First-principles data

Q: What does AFQMC on the volume (with the RPA's size correction) give for Ca3PBr3 in Pm-3m?
A: The auxiliary-field QMC bulk modulus B is 40.6 GPa, the equilibrium volume V0 from auxiliary-field QMC is 28.55 Å³ per atom and the relative change in cell volume on going from DFT to auxiliary-field QMC is 0.6 %.